Relaxed structures from a DFT study of Mo on Si's site at the 30° Shockley partial in Si (Fd-3m)

They can include metastable forms and reference structures, such as a clean host or a free molecule. Learned potentials proposed many of the starting structures, and made any amorphous part.

The defect in the perfect supercell (MoSi575, charge +1, net moment 2.4 μB), relaxed in r2SCAN:
576
Lattice="20.0042 -18.8602 0 20.0042 18.8602 0 0 0 15.3993" pbc="T T T"
Si 20.005 -16.502 0
Si 22.227 -15.718 0.001
Si 15.559 -13.359 0
Si 22.227 -13.359 0
Si 17.782 -12.575 0
Si 24.449 -12.576 0
Si 11.114 -10.216 0
Si 17.782 -10.216 -0.001
Si 24.45 -10.216 -0.001
Si 13.336 -9.431 0
Si 20.004 -9.432 0
Si 26.672 -9.432 0
Si 13.336 -7.073 -0.001
Si 20.003 -7.074 -0.001
Si 26.657 -7.072 0.008
Si 8.891 -6.287 0
Si 15.558 -6.289 0
Si 22.225 -6.288 0
Si 28.876 -6.284 0.015
Si 8.891 -3.929 -0.001
Si 15.559 -3.931 -0.001
Si 22.227 -3.93 -0.001
Si 28.891 -3.926 0
Si 35.566 -3.927 0.003
Si 4.445 -3.145 0
Si 11.114 -3.145 0
Si 17.781 -3.147 0
Si 24.449 -3.144 0
Si 31.107 -3.125 0.017
Si 4.446 -0.786 0
Si 11.114 -0.787 -0.001
Si 17.782 -0.788 -0.001
Si 24.45 -0.785 -0.001
Si 31.112 -0.769 0.009
Si 37.788 -0.785 0
Si 0.001 -0.001 0.001
Si 6.668 -0.002 0
Si 13.336 -0.003 0
Si 20.004 -0.003 0
Si 26.672 0 0.001
Si 33.34 0.001 0.001
Si 6.668 2.356 -0.001
Si 13.336 2.355 -0.001
Si 20.005 2.356 -0.001
Si 26.672 2.359 0
Si 33.34 2.359 0
Si 8.89 3.14 0
Si 15.559 3.138 0
Si 22.227 3.142 0
Si 28.894 3.145 0.001
Si 35.563 3.143 0.001
Si 8.89 5.497 -0.001
Si 15.56 5.496 -0.001
Si 22.227 5.5 -0.001
Si 28.895 5.503 0
Si 11.113 6.283 0.001
Si 17.782 6.283 0
Si 24.449 6.286 0
Si 31.117 6.287 0
Si 11.112 8.64 0.001
Si 17.783 8.642 -0.001
Si 24.45 8.645 0
Si 13.341 9.404 0.007
Si 20.005 9.428 0
Si 26.672 9.43 0
Si 20.008 11.787 0
Si 26.673 11.788 0
Si 15.584 12.575 0.008
Si 22.229 12.572 0
Si 22.227 14.931 0
Si 17.783 15.717 0.002
Si 13.381 11.755 0.072
Si 18.892 -15.719 1.926
Si 18.893 -13.36 1.925
Si 25.562 -13.36 1.924
Si 14.447 -12.574 1.925
Si 21.115 -12.576 1.925
Si 14.448 -10.216 1.924
Si 21.115 -10.217 1.924
Si 27.784 -10.217 1.924
Si 10.002 -9.431 1.925
Si 16.67 -9.432 1.925
Si 23.337 -9.432 1.925
Si 10.003 -7.072 1.924
Si 16.67 -7.074 1.924
Si 23.33 -7.073 1.927
Si 30.004 -7.075 1.926
Si 12.225 -6.288 1.925
Si 18.892 -6.29 1.925
Si 25.549 -6.287 1.931
Si 32.223 -6.284 1.944
Si 5.557 -3.929 1.925
Si 12.225 -3.93 1.924
Si 18.893 -3.931 1.924
Si 25.559 -3.928 1.926
Si 32.23 -3.926 1.927
Si 7.78 -3.145 1.925
Si 14.447 -3.146 1.925
Si 21.115 -3.146 1.925
Si 27.782 -3.142 1.926
Si 34.452 -3.143 1.926
Si 1.113 -0.786 1.925
Si 7.78 -0.787 1.924
Si 14.448 -0.788 1.924
Si 21.116 -0.787 1.924
Si 27.782 -0.783 1.926
Si 34.452 -0.785 1.925
Si 3.335 -0.001 1.926
Si 10.002 -0.002 1.925
Si 16.67 -0.004 1.925
Si 23.338 -0.001 1.925
Si 30.001 0.011 1.933
Si 36.675 -0.001 1.926
Si 3.335 2.358 1.925
Si 10.003 2.355 1.924
Si 16.671 2.354 1.924
Si 23.339 2.357 1.924
Si 30.004 2.366 1.928
Si 36.674 2.357 1.925
Si 5.557 3.142 1.925
Si 12.225 3.139 1.925
Si 18.893 3.14 1.925
Si 25.561 3.143 1.925
Si 32.228 3.144 1.926
Si 12.226 5.497 1.925
Si 18.894 5.499 1.924
Si 25.561 5.502 1.924
Si 32.229 5.502 1.925
Si 7.78 6.285 1.924
Si 14.451 6.272 1.929
Si 21.116 6.285 1.925
Si 27.783 6.288 1.925
Si 14.454 8.627 1.932
Si 21.117 8.643 1.925
Si 27.784 8.646 1.924
Si 10.002 9.428 1.925
Si 16.672 9.427 1.925
Si 23.339 9.429 1.925
Si 16.688 11.786 1.933
Si 23.34 11.788 1.925
Si 18.906 12.572 1.93
Si 25.562 12.573 1.925
Si 18.896 14.931 1.926
Si 21.117 15.716 1.926
Si 20.004 -16.503 3.85
Si 15.559 -13.36 3.85
Si 22.227 -13.36 3.849
Si 24.45 -12.575 3.85
Si 11.114 -10.215 3.849
Si 17.781 -10.217 3.849
Si 24.45 -10.216 3.849
Si 13.336 -9.431 3.85
Si 20.003 -9.433 3.85
Si 26.672 -9.431 3.849
Si 13.336 -7.073 3.849
Si 26.67 -7.072 3.85
Si 8.892 -6.287 3.85
Si 15.557 -6.289 3.849
Si 28.893 -6.288 3.85
Si 8.892 -3.929 3.849
Si 15.559 -3.931 3.849
Si 22.226 -3.929 3.85
Si 28.895 -3.929 3.848
Si 35.564 -3.93 3.85
Si 11.114 -3.145 3.85
Si 17.781 -3.147 3.849
Si 4.447 -0.786 3.85
Si 11.114 -0.787 3.849
Si 17.782 -0.789 3.848
Si 24.449 -0.785 3.85
Si 37.786 -0.786 3.85
Si 6.669 -0.001 3.85
Si 13.336 -0.003 3.85
Si 20.004 -0.003 3.849
Si 6.669 2.357 3.849
Si 13.337 2.354 3.849
Si 20.005 2.356 3.849
Si 33.34 2.358 3.85
Si 8.891 3.142 3.85
Si 22.227 3.141 3.849
Si 8.892 5.5 3.849
Si 22.228 5.5 3.849
Si 11.114 6.284 3.849
Si 24.45 6.286 3.85
Si 11.114 8.642 3.849
Si 17.783 8.642 3.85
Si 24.451 8.645 3.849
Si 13.336 9.427 3.849
Si 26.672 9.43 3.85
Si 26.674 11.789 3.849
Si 15.56 12.572 3.849
Si 22.227 -15.719 3.85
Si 17.781 -12.576 3.85
Si 20.001 -7.074 3.85
Si 22.221 -6.288 3.852
Si 4.447 -3.144 3.85
Si 24.448 -3.144 3.851
Si 31.117 -3.142 3.85
Si 31.116 -0.783 3.851
Si 0 -0.002 3.85
Si 26.671 0.001 3.851
Si 33.34 0 3.851
Si 26.672 2.359 3.85
Si 15.56 3.135 3.851
Si 28.892 3.149 3.853
Si 35.562 3.142 3.85
Si 15.562 5.492 3.853
Si 28.894 5.506 3.851
Si 17.783 6.283 3.85
Si 31.117 6.287 3.85
Si 20.006 9.427 3.85
Si 13.337 11.786 3.859
Si 20.013 11.786 3.854
Si 22.233 12.572 3.852
Si 22.229 14.931 3.85
Si 17.782 15.715 3.85
Si 18.892 -15.719 5.775
Si 18.893 -13.36 5.774
Si 25.562 -13.36 5.774
Si 14.447 -12.575 5.775
Si 21.115 -12.576 5.775
Si 14.447 -10.217 5.774
Si 21.115 -10.217 5.774
Si 27.784 -10.216 5.774
Si 10.002 -9.43 5.775
Si 16.669 -9.432 5.775
Si 23.337 -9.432 5.774
Si 10.003 -7.072 5.774
Si 16.667 -7.074 5.774
Si 23.336 -7.073 5.774
Si 30.005 -7.073 5.774
Si 12.225 -6.288 5.775
Si 18.888 -6.289 5.775
Si 25.558 -6.288 5.774
Si 32.227 -6.286 5.774
Si 5.558 -3.929 5.774
Si 12.225 -3.93 5.774
Si 18.892 -3.931 5.774
Si 25.561 -3.929 5.774
Si 32.228 -3.928 5.775
Si 7.78 -3.144 5.775
Si 14.447 -3.147 5.775
Si 21.113 -3.145 5.774
Si 27.784 -3.144 5.775
Si 34.451 -3.145 5.775
Si 1.112 -0.786 5.775
Si 7.78 -0.786 5.774
Si 14.448 -0.789 5.774
Si 21.115 -0.786 5.774
Si 27.783 -0.785 5.774
Si 34.451 -0.786 5.775
Si 3.334 -0.002 5.775
Si 10.003 -0.002 5.775
Si 16.671 -0.007 5.774
Si 23.337 -0.001 5.775
Si 30.005 0.002 5.775
Si 36.674 -0.002 5.775
Si 16.673 2.35 5.774
Si 3.335 2.357 5.774
Si 10.003 2.356 5.774
Si 23.338 2.358 5.774
Si 30.005 2.36 5.775
Si 36.674 2.357 5.775
Si 5.557 3.142 5.775
Si 12.225 3.14 5.774
Si 18.893 3.139 5.774
Si 25.559 3.144 5.775
Si 32.228 3.143 5.775
Si 12.226 5.499 5.774
Si 18.895 5.498 5.774
Si 25.561 5.503 5.774
Si 32.229 5.501 5.774
Si 7.78 6.285 5.774
Si 14.448 6.282 5.774
Si 21.117 6.284 5.775
Si 27.782 6.29 5.775
Si 14.448 8.642 5.774
Si 21.117 8.643 5.774
Si 27.783 8.647 5.775
Si 10.002 9.429 5.774
Si 16.67 9.428 5.774
Si 23.339 9.429 5.775
Si 16.671 11.786 5.774
Si 23.345 11.787 5.775
Si 18.894 12.571 5.775
Si 25.565 12.573 5.775
Si 18.893 14.93 5.775
Si 21.116 15.715 5.775
Si 20.004 -16.503 7.699
Si 22.227 -15.719 7.7
Si 15.558 -13.36 7.699
Si 22.227 -13.36 7.699
Si 17.781 -12.576 7.7
Si 24.449 -12.575 7.699
Si 11.113 -10.215 7.699
Si 17.781 -10.217 7.699
Si 24.449 -10.216 7.699
Si 13.336 -9.431 7.7
Si 20.003 -9.433 7.699
Si 26.672 -9.431 7.699
Si 13.335 -7.073 7.699
Si 20 -7.074 7.698
Si 26.67 -7.072 7.698
Si 8.892 -6.288 7.7
Si 15.557 -6.289 7.7
Si 22.221 -6.288 7.697
Si 28.893 -6.288 7.699
Si 8.891 -3.929 7.699
Si 15.558 -3.931 7.699
Si 22.226 -3.929 7.698
Si 28.895 -3.929 7.7
Si 35.563 -3.93 7.699
Si 4.446 -3.144 7.7
Si 11.114 -3.145 7.7
Si 17.781 -3.147 7.7
Si 24.448 -3.144 7.698
Si 31.117 -3.142 7.7
Si 4.446 -0.786 7.699
Si 11.114 -0.787 7.699
Si 17.782 -0.789 7.7
Si 24.449 -0.785 7.698
Si 31.116 -0.783 7.698
Si 37.786 -0.786 7.7
Si 0 -0.002 7.7
Si 6.669 -0.001 7.7
Si 13.336 -0.004 7.699
Si 20.004 -0.003 7.7
Si 26.671 0.001 7.699
Si 33.34 0 7.7
Si 6.669 2.357 7.699
Si 13.337 2.354 7.698
Si 20.005 2.356 7.699
Si 26.671 2.359 7.699
Si 33.34 2.358 7.699
Si 8.891 3.141 7.699
Si 15.561 3.135 7.697
Si 22.227 3.141 7.7
Si 28.892 3.148 7.698
Si 35.562 3.142 7.7
Si 8.892 5.5 7.699
Si 15.563 5.491 7.694
Si 22.228 5.5 7.7
Si 28.894 5.505 7.699
Si 11.114 6.284 7.699
Si 17.783 6.283 7.699
Si 24.449 6.286 7.7
Si 31.117 6.287 7.7
Si 11.114 8.642 7.698
Si 17.783 8.642 7.698
Si 24.451 8.645 7.7
Si 13.336 9.427 7.699
Si 20.005 9.427 7.699
Si 26.672 9.43 7.701
Si 13.336 11.786 7.689
Si 20.012 11.786 7.695
Si 26.674 11.789 7.7
Si 15.56 12.572 7.7
Si 22.233 12.572 7.698
Si 22.229 14.931 7.699
Si 17.782 15.715 7.7
Si 18.892 -15.719 9.625
Si 18.892 -13.36 9.624
Si 25.562 -13.36 9.623
Si 14.447 -12.574 9.625
Si 21.115 -12.576 9.624
Si 14.447 -10.216 9.624
Si 21.115 -10.217 9.623
Si 27.784 -10.217 9.623
Si 10.002 -9.431 9.625
Si 16.67 -9.432 9.625
Si 23.337 -9.432 9.624
Si 10.003 -7.073 9.625
Si 16.669 -7.074 9.624
Si 23.33 -7.073 9.62
Si 30.004 -7.075 9.621
Si 12.225 -6.288 9.625
Si 18.892 -6.29 9.625
Si 25.549 -6.287 9.617
Si 32.223 -6.284 9.605
Si 5.557 -3.929 9.624
Si 12.225 -3.93 9.624
Si 18.893 -3.931 9.624
Si 25.558 -3.928 9.622
Si 32.23 -3.927 9.623
Si 7.779 -3.145 9.625
Si 14.447 -3.146 9.625
Si 21.115 -3.146 9.624
Si 27.781 -3.142 9.624
Si 34.452 -3.144 9.624
Si 1.112 -0.786 9.624
Si 7.78 -0.787 9.624
Si 14.448 -0.788 9.624
Si 21.116 -0.787 9.624
Si 27.782 -0.783 9.623
Si 34.452 -0.786 9.624
Si 3.334 -0.001 9.625
Si 10.002 -0.003 9.624
Si 16.67 -0.004 9.624
Si 23.338 -0.002 9.624
Si 30.001 0.01 9.618
Si 36.674 -0.001 9.625
Si 3.335 2.357 9.624
Si 10.002 2.355 9.623
Si 16.671 2.354 9.623
Si 23.338 2.357 9.624
Si 30.004 2.366 9.621
Si 36.674 2.357 9.624
Si 5.557 3.142 9.624
Si 12.225 3.139 9.624
Si 18.893 3.14 9.624
Si 25.56 3.143 9.625
Si 32.228 3.144 9.625
Si 12.226 5.496 9.623
Si 18.893 5.499 9.624
Si 25.561 5.502 9.624
Si 32.229 5.502 9.624
Si 7.78 6.284 9.624
Si 14.452 6.271 9.619
Si 21.115 6.284 9.625
Si 27.783 6.287 9.625
Si 14.454 8.626 9.615
Si 21.116 8.643 9.624
Si 27.784 8.645 9.625
Si 10.002 9.427 9.623
Si 16.671 9.427 9.624
Si 23.338 9.429 9.625
Si 16.688 11.786 9.616
Si 23.34 11.788 9.624
Si 18.906 12.572 9.62
Si 25.562 12.573 9.625
Si 18.895 14.931 9.624
Si 21.117 15.715 9.624
Si 20.005 -16.502 11.549
Si 22.227 -15.719 11.549
Si 15.559 -13.359 11.549
Si 22.227 -13.36 11.548
Si 17.781 -12.575 11.55
Si 24.449 -12.576 11.549
Si 11.114 -10.216 11.549
Si 17.782 -10.217 11.549
Si 24.449 -10.217 11.548
Si 13.336 -9.431 11.55
Si 20.004 -9.432 11.549
Si 26.672 -9.432 11.548
Si 13.336 -7.073 11.549
Si 20.003 -7.074 11.549
Si 26.656 -7.073 11.539
Si 8.891 -6.288 11.55
Si 15.558 -6.289 11.55
Si 22.225 -6.289 11.549
Si 28.875 -6.284 11.533
Si 8.891 -3.929 11.549
Si 15.559 -3.931 11.549
Si 22.227 -3.93 11.549
Si 28.891 -3.926 11.548
Si 35.565 -3.928 11.547
Si 11.113 -3.145 11.55
Si 17.781 -3.147 11.549
Si 24.448 -3.145 11.549
Si 31.107 -3.126 11.534
Si 4.446 -0.786 11.549
Si 11.114 -0.787 11.549
Si 17.782 -0.788 11.549
Si 24.45 -0.786 11.549
Si 31.112 -0.77 11.54
Si 37.787 -0.785 11.549
Si 0.001 -0.001 11.549
Si 6.668 -0.002 11.549
Si 13.336 -0.003 11.549
Si 20.004 -0.003 11.549
Si 26.672 0 11.549
Si 33.34 0 11.549
Si 6.668 2.356 11.549
Si 13.336 2.355 11.549
Si 20.005 2.356 11.549
Si 26.672 2.359 11.549
Si 33.34 2.358 11.549
Si 8.89 3.14 11.549
Si 15.559 3.138 11.549
Si 22.227 3.142 11.549
Si 28.894 3.145 11.55
Si 35.563 3.143 11.55
Si 8.89 5.497 11.548
Si 15.56 5.496 11.548
Si 22.227 5.501 11.549
Si 28.895 5.503 11.549
Si 11.113 6.283 11.548
Si 17.782 6.283 11.549
Si 24.449 6.286 11.55
Si 31.117 6.286 11.55
Si 11.112 8.639 11.546
Si 17.783 8.642 11.549
Si 24.45 8.645 11.549
Si 13.342 9.403 11.54
Si 20.005 9.428 11.549
Si 26.672 9.43 11.55
Si 13.38 11.754 11.477
Si 20.008 11.787 11.549
Si 26.673 11.788 11.549
Si 15.583 12.575 11.541
Si 22.229 12.572 11.55
Si 22.227 14.931 11.55
Si 17.782 15.716 11.549
Si 4.445 -3.145 11.55
Si 18.896 -15.714 13.475
Si 18.895 -13.357 13.474
Si 25.556 -13.366 13.473
Si 14.447 -12.575 13.475
Si 21.117 -12.574 13.474
Si 14.448 -10.217 13.474
Si 21.117 -10.216 13.474
Si 27.774 -10.232 13.473
Si 10.002 -9.431 13.475
Si 16.67 -9.432 13.474
Si 23.339 -9.431 13.474
Si 10.003 -7.073 13.474
Si 16.67 -7.074 13.474
Si 23.338 -7.072 13.473
Si 29.92 -7.104 13.473
Si 12.225 -6.288 13.475
Si 18.892 -6.289 13.474
Si 25.56 -6.287 13.474
Mo 32.23 -6.287 13.475
Si 5.557 -3.929 13.474
Si 12.225 -3.93 13.474
Si 18.893 -3.931 13.474
Si 25.561 -3.928 13.473
Si 32.228 -3.837 13.475
Si 7.78 -3.145 13.475
Si 14.447 -3.146 13.474
Si 21.115 -3.146 13.474
Si 27.782 -3.143 13.474
Si 34.471 -3.128 13.475
Si 1.111 -0.787 13.474
Si 7.78 -0.786 13.474
Si 14.448 -0.788 13.474
Si 21.116 -0.787 13.473
Si 27.783 -0.784 13.474
Si 34.462 -0.771 13.474
Si 3.333 -0.004 13.475
Si 10.002 -0.002 13.474
Si 16.67 -0.004 13.474
Si 23.338 -0.001 13.474
Si 30.005 0.002 13.475
Si 36.683 0.008 13.475
Si 3.332 2.354 13.474
Si 10.003 2.356 13.473
Si 16.671 2.354 13.473
Si 23.338 2.357 13.474
Si 30.006 2.36 13.474
Si 36.678 2.364 13.474
Si 5.554 3.137 13.474
Si 12.225 3.142 13.474
Si 18.893 3.14 13.474
Si 25.56 3.143 13.475
Si 32.229 3.143 13.475
Si 12.225 5.5 13.473
Si 18.893 5.499 13.474
Si 25.561 5.502 13.474
Si 32.229 5.501 13.474
Si 7.773 6.273 13.474
Si 14.449 6.282 13.474
Si 21.115 6.285 13.474
Si 27.783 6.288 13.475
Si 14.452 8.638 13.473
Si 21.116 8.644 13.474
Si 27.784 8.646 13.474
Si 9.993 9.405 13.473
Si 16.672 9.426 13.474
Si 23.338 9.429 13.475
Si 16.675 11.784 13.474
Si 23.341 11.788 13.474
Si 18.895 12.57 13.475
Si 25.562 12.573 13.475
Si 18.892 14.929 13.475
Si 21.114 15.714 13.475
